At the DFT-HSE06 level, Cs-site Sr in anti-CdCl2-type Cs$_2$O (space group R$\bar{3}$m, #166) shows a (+/0) donor level above the valence band of 1.78 eV and a (+/0) donor level below the conduction band of 0.48 eV. At the DD-RSH-CAM level, Ga-site Mg in GaAl$_7$O$_{12}$ (space group R$\bar{3}$, #148) (remark: further charges may be stable) shows a (+/0) donor level above the valence band of 1.57 eV, a (+/0) donor level below the conduction band of 7.82 eV, a (0/-) acceptor level above the valence band of 2.13 eV and a (0/-) acceptor level below the conduction band of 7.25 eV. According to DD-RSH-CAM, Si on Ga's site in Ag2GaBS4 (space group I-4) has a (+/-) transition level above the valence band of 2.45 eV and a (+/-) transition level below the conduction band of 0.78 eV. According to r2SCAN with HSE06 band edges, F-site S in cryolite-type Na$_3$ScF$_6$ (on the 4e position, fractional coordinates 0.25, 0.71, 0.42) (remark: further charges may be stable) has a (3+/+) transition level above the valence band of 2.91 eV, a (3+/+) transition level below the conduction band of 6.42 eV, a (+/0) donor level above the valence band of 3.84 eV, a (+/0) donor level below the conduction band of 5.49 eV, a (0/-) acceptor level above the valence band of 4.97 eV and a (0/-) acceptor level below the conduction band of 4.36 eV.